First-principles data

- triclinic CuCd₂(PO₄)₂ (P1̄): r²SCAN+U net magnetic moment μ 0.00 Bohr magnetons per atom
- rhombohedral Rb₄Sc₃PaSe₈ (R3̄m): r²SCAN+rVV10 net magnetic moment μ 0.11 Bohr magnetons per atom
- Fr2LiPuI6 (Fm-3m): r²SCAN+rVV10 net magnetic moment μ 0.00 Bohr magnetons per atom
- monoclinic VFe₃Co₂ (C2/m): DFT-r2SCAN net magnetic moment μ 1.75 Bohr magnetons per atom